Simulation summary

Calculations on the (11$\bar{2}$0) surface plane of α-GeTe (R3m) (6.2 Å film) with HSE06 yield an ionization potential of 4.97 eV.
Calculations on the (010) surface plane of M'-YTaO$_4$ (P2/c) (16.3 Å film) with HSE06@PBE yield an ionization potential of 8.84 eV.
Calculations on the (0001) surface plane of hexagonal Gd$_2$O$_3$ (P$\bar{3}$m1) (17.5 Å film) with PBEsol yield an ionization potential of 5.82 eV.
With PBEsol, we obtain for the (100) surface plane of In$_2$Te$_5$ (I4/m) (12.0 Å film) an ionization potential of 5.38 eV.
With LDA, we obtain for the (11$\bar{2}$0) surface plane of wurtzite InAs (4.3 Å film) an ionization potential of 5.41 eV. Experimentally, InAs (F-43m) has an ionisation energy of 5.3 eV (photoemission threshold).
With PBEsol, we obtain for the (0001) surface of α-quartz GeO2 (P3221) (9.5 Å film) an ionization potential of 8.18 eV.
Calculations on the (10$\bar{1}$0) surface plane of wurtzite AlN (10.8 Å film) with PBEsol yield an ionization potential of 5.72 eV. In experiments on AlN (P63mc), the ionisation energy is 9.5 eV (air-exposed epitaxial film, unchanged after sputter and anneal, synchrotron ARUPS).
With PBE+D3, we obtain for a sheet of Sn3S2Se3Te an ionization potential of 5.42 eV.
With LDA, we obtain for a thin (010)-oriented layer of ZrO$_2$ (about 8 Å thick, with Hf for the outermost Zr) an ionization potential of 4.01 eV.
With r²SCAN+D3(BJ), we obtain for the (11$\bar{2}$0) surface plane of InGaZnO$_4$ (R3m) (6.6 Å film) an ionization potential of 6.51 eV.
Calculations on a 2D form of HfSSe (P$\bar{3}$m1) (4 layers) with HSE03 yield an ionization potential of 6.11 eV.
With PBEsol, we obtain for the (010) surface plane of Ta$_2$O$_5$ (Pmmn) (19.5 Å film) an ionization potential of 5.64 eV.
Calculations on the (11$\bar{2}$0) surface plane of Ga$_3$PAsSb (P3m1) (8.2 Å film) with PBE yield an ionization potential of 4.87 eV.
With HSE06, we obtain for Fe$_{\mathrm{Sn}}$ (next to 3 S and 3 Se) in a sheet of Sn$_3$S$_2$Se$_4$ (1 in 9) an ionization potential of 6.58 eV.
With PBE, we obtain for the (100) surface plane of MgTaNbO$_6$ (P$\bar{4}$2$_1$m) (9.5 Å film) an ionization potential of 7.71 eV.
With r²SCAN+rVV10, we obtain for the (100) surface plane of ordered Si$_{0.5}$Sn$_{0.5}$ (Ama2) (8.4 Å film, hydrogen-capped) an ionization potential of 4.76 eV.